Formula, Space group, System, Functional, Result
Co3OF5, #6, -, r2SCAN+U, "electrons per atom (filled shells, Co 3d) 7.0; band centre from the valence band top (filled shells, Co 3d) -3.13 eV; electrons per atom (filled shells, O 2p) 5.0; band centre from the valence band top (filled shells, O 2p) -2.96 eV; electrons per atom (filled shells, F 2p) 5.7; band centre from the valence band top (filled shells, F 2p) -4.64 eV"
SnScAgSe3, #62, Sn-119 Moessbauer spectrometry, r2SCAN+rVV10, isomer shift against CaSnO3 or SnO2 (Sn) 2.82 mm/s; quadrupole splitting (Sn) 1.18 mm/s; field gradient Vzz (Sn) -13.7 ×10²¹ V/m²; field gradient's asymmetry (Sn) 0.46
SnSb2Te4, #63, -, r2SCAN+rVV10, states at Fermi level with spin-orbit coupling 0.012 per eV per atom
Cr3InSe3, #176, -, DFT-r2SCAN, "electrons per atom (filled shells, In 5s) 1.9; band centre from the valence band top (filled shells, In 5s) -3.46 eV; electrons per atom (filled shells, In 5p) 1.0; electrons per atom (filled shells, Cr 3d) 4.9; band centre from the valence band top (filled shells, Cr 3d) -1.67 eV; electrons per atom (filled shells, Se 4p) 4.6"
Zn4AgHf, #123, -, DFT-r2SCAN, shear modulus 48.2 GPa; Young's modulus 126 GPa; Poisson ratio 0.31; density 9.68 g/cm³; hydrostatic bulk modulus 109 GPa; universal anisotropy index 1.7
MnRb2Se2, #72, -, r2SCAN+rVV10, electron mass (along a) 0.34 m_e; electron mass (along c) 0.36 m_e; electron mass (along b) 0.37 m_e
In3Pd2Sr2, #12, -, DFT-r2SCAN, mean Bader basin volume (Sr) 20.8 Å³; mean Bader basin volume (Pd) 26.3 Å³; mean Bader basin volume (In) 27.5 Å³
ZnAu7Sr2, #115, -, DFT-r2SCAN, states at Fermi level with spin-orbit coupling 0.48 per eV per atom
ZnCu2, #63, -, DFT-r2SCAN, absorption of a small sphere in water (400 to 700 nm) 24 μm²/μm³; absorption of a small sphere in water (700 to 1350 nm) 1.5 μm²/μm³
Y2Ir5B4, Fmmm, -, DFT-r2SCAN, field gradient Vzz (Y) 6.58 ×10²¹ V/m²; field gradient's asymmetry (Y) 0.84; field gradient Vzz (B) 0.93 ×10²¹ V/m²; field gradient's asymmetry (B) 0.78; quadrupole coupling size (B) 0.917 MHz; highest NQR line (B) 0.502 MHz
C20H30N2O6P2, #2, -, r2SCAN+rVV10, elastic constant (C11) 21.6 GPa; elastic constant (C12) 8.5 GPa; elastic constant (C13) 12.2 GPa; elastic constant (C22) 23.4 GPa; elastic constant (C23) 14.7 GPa; elastic constant (C33) 24.5 GPa
La6SbP3S2, C2/m, -, r2SCAN+rVV10, reflectance (450 nm) 30 %; reflectance (550 nm) 27 %; reflectance (633 nm) 25 %; reflectance (650 nm) 24 %